First-principles data

Crystal  Space group  Case  Theory  Result
4H-SiC  P6$_{3}$mc, no. 186  +0.5% biaxial strain in the (10-10) plane  MACE-MPA-0 (machine-learned potential)  E$_{strain}$ 0.848 meV/atom; average in-plane stress (σ$_{xx}$ + σ$_{yy}$)/2 (tensile > 0) 2.544 GPa
InGaS2  P-3m1  +1.5% biaxial strain in the (0001) plane, other dimensions held  PET-OMAD-S+D3(BJ) (machine-learned potential)  E$_{strain}$ 3.796 meV/atom; average in-plane stress (σ$_{xx}$ + σ$_{yy}$)/2 (tensile > 0) 1.745 GPa
SiGe  Pmma, no. 51  +3% biaxial strain in the (010) plane  r²SCAN  E$_{strain}$ 22.36 meV/atom; average in-plane stress (σ$_{xx}$ + σ$_{yy}$)/2 (tensile > 0) 5.328 GPa
SiGe$_{11}$  P3m1, no. 156  -1.5% uniaxial strain along [11-20]  PET-OMat-S (machine-learned potential)  E$_{strain}$ 1.968 meV/atom; uniaxial tensile stress (negative in compression) -1.763 GPa